Compound; Space group; System; Method; Remark; Result
rhombohedral Cr₃Ti₂Zr₂N₇; R3m, #160; carbon dopant on a nitrogen site (site 1 of 7), 14.3% C-doped; WC; -; "D(E) averaged from about 0.4 eV below to about 0.4 eV above E_F 0.442 states/eV per atom; spin polarisation of the electronic states near the Fermi level 16.49 %; net μ_spin per cell 6.569 μB; largest atomic spin magnetic moment 2.357 μB"
tetragonal NbTiSi₂As₂; P4mm, #99; -; hybrid DFT (HSE06); -; D(E) averaged from about 0.4 eV below to about 0.4 eV above E_F 0.239 states/eV per atom
tetragonal NiRh₂Ta; P4/mmm, #123; neutral nickel vacancy, 32-site supercell; DFT (r2SCAN); -; D(E) averaged from about 0.4 eV below to about 0.4 eV above E_F 0.673 states/eV per atom
cubic Cu₃AsS₄; P4̄3m, #215; phosphorus dopant on a copper site, 1 out of 12; DFT (PBEsol); -; D(E) averaged from about 0.4 eV below to about 0.4 eV above E_F 0.338 states/eV per atom
monoclinic Zn₉Ca₂Sr; C2/m, #12; sodium dopant on a calcium site, 1 out of 6; r2SCAN+D3(BJ)-ATM; -; D(E) averaged from about 0.4 eV below to about 0.4 eV above E_F 0.374 states/eV per atom
orthorhombic GaRhY; Pnma, #62; neutral rhodium vacancy, 24-site supercell; HSE12s; -; D(E) averaged from about 0.4 eV below to about 0.4 eV above E_F 0.466 states/eV per atom
orthorhombic InNi₃RuSi₇; Amm2, #38; intermediate pair configuration; DFT (PBEsol); -; "D(E) averaged from about 0.4 eV below to about 0.4 eV above E_F 0.287 states/eV per atom; energy change ΔE on forming the pair from isolated defects -0.097 eV"
Co5NiAg2; Cm; In substituting for Ag (next to 2 Ag and 11 Co), 1 in 6; hybrid DFT (HSE06); doubtful: the cells may be in different spin or electronic states, so their differences needn't come from the stated change; "D(E) averaged from about 0.4 eV below to about 0.4 eV above E_F 0.251 states/eV per atom; spin polarisation of the electronic states near the Fermi level -16.50 %; net μ_spin per cell 31.3 μB; largest atomic spin magnetic moment 2.154 μB"